We ran HSE06 on the (112̄0) surface of trigonal BaFeO₆I (space group P312, No. 149) (5.2 Å slab) (remark: not the ground state; doubtful: the cell isn't fully relaxed) and found that its surface energy per unit area is 1.06 J/m². When the neutral Co vacancy in tetragonal Nb₄CoAs (space group P4/mcc, No. 124) (pure-element reservoirs, 24-atom supercell) is calculated with PBEsol, the E_form is 2.79 eV. We ran PET-MAD-S 1.6 (machine-learned potential) on the (010) surface of Hf2Se3 (space group P21/m) (5.5 Å film) and found that its surface energy per unit area is 0.90 J/m². We ran PBEsol on the (110) surface of cubic MgHfNiCu (space group F4̄3m, No. 216) (6.6 Å slab) and found that its surface energy per unit area is 1.67 J/m². When the neutral Sb vacancy in orthorhombic K₂AuSb (space group Cmcm, No. 63) (32-atom supercell) is calculated with HSE06, the calculated largest eigenvalue gap in the neighborhood of the Fermi level is 0.937 eV, the calculated gap between the highest occupied and lowest unoccupied levels is 0.000 eV, the net magnetic moment of the simulation cell (spin only) is 1 μ_B and the maximum atom-resolved spin moment is 0.037 μ_B. When Zn incorporated on the Ge sublattice (4-fold site) in tetragonal Ge₃N₄ (space group I4₁/amd, No. 141) (1 in every 12 substituted) is calculated with MACE-MPA-0 (machine-learned potential), the substitutional energy is 0.44 eV. When the (101̄0) surface of MgZn2-type TiZn₂ (4.3 Å slab) is calculated with PBEsol, the magnetic moment is 0.38 μ_B/atom. We ran MACE-MPA-0 (machine-learned potential) on the neutral Ni vacancy in tetragonal Ti₄MoNi (space group P4/mmm, No. 123) (pure-element reservoirs, 24-atom supercell) and found that its E_form is 1.99 eV.